{"formula": "reaction MoCp2Cl2* → MoCp2Cl* + Cl* on Mo(110) precovered with 5.7 CH3 per nm²", "case": "1.75 nm² surface supercell", "xc": "r2SCAN+rVV10//rev-vdW-DF2", "remark": "the same calculation in rev-vdW-DF2 missed its lab check on clean surfaces' barriers; an adsorbed state may be short-lived", "activation barrier from the adsorbed reactant [eV]": 0.53}
{"formula": "reaction AlH3(N(CH3)3)* → AlH2(N(CH3)3)* + H* on Rh(111) precovered with 2.5 Me-amd per nm²", "case": "1.57 nm² cell, Me-amd: N,N'-dimethylacetamidinate", "xc": "r2SCAN+rVV10//rev-vdW-DF2", "remark": "the same calculation in rev-vdW-DF2 missed its lab check on clean surfaces' barriers; it may split as it lands; the slab's lower magnetic state isn't used", "activation barrier from the adsorbed reactant [eV]": 0.10}
{"formula": "loss of one Cl atom from adsorbed SiClCH3 to the Si/Ti-terminated Ti5Si3(0001) surface, leaving SiCH3* and Cl*", "xc": "optB88-vdW//rev-vdW-DF2", "remark": "the same calculation in rev-vdW-DF2 missed its lab check; the program warned about an electronic state; the barrier may be too low, as DFT didn't follow the whole path; the saddle is mainly another motion than the bond's breaking", "activation barrier from the adsorbed reactant [eV]": 0.19}
{"formula": "reaction AlH3(N(CH3)3)* → AlH2(N(CH3)3)* + H* on Al-terminated RuAl(100) precovered with 3.1 (Cp) per nm²", "case": "1.61 nm² surface supercell", "xc": "r2SCAN+rVV10//rev-vdW-DF2", "remark": "the same calculation in rev-vdW-DF2 missed its lab check on clean surfaces' barriers", "activation barrier from the adsorbed reactant [eV]": 1.34, "energy of the transition state relative to the gas-phase reactant [eV]": -0.05}